First-principles data

At the DFT (r2SCAN) level, YTiRuSi2 (No. 119) shows a density of electronic states at εF of 0.32 per eV per atom.